Calculated properties

When a substitutional strontium impurity at the silicon site (SrSi) in hafnon (hafnium silicate) is calculated with r2SCAN (remark: this charge state isn't settled), the d_NN(Sr–O) at q = +1 is 2.25 Å, the Sr displacement from the ideal lattice site, charge state +1 is 0.82 Å, the d_NN(Sr–O) at q = 0 is 2.19 Å, the Sr displacement from the ideal lattice site, charge state 0 is 0.80 Å, the d_NN(Sr–O) at q = -1 is 2.15 Å and the Sr displacement from the ideal lattice site, charge state -1 is 0.79 Å.